First-principles data

We ran PBE0-D3(BJ)//ωB97X-D3(BJ) on the ZrCl$_2$⁺ + NH$_2$⁻ channel in the electron-impact ion-pair dissociation of gas-phase ZrCl$_2$(NH$_2$) (remark: not checked against measurements) and found that its thermodynamic threshold energy at 0 K is 11.13 eV.